Computed values

Within r2SCAN+rVV10, In2AlAsSe3 (No. 8) (at T = 600 K) is found to have a median speed (heat carriers along the best direction) of 1.4 km/s and a median lifetime (heat carriers along the best direction) of 9.0 ps.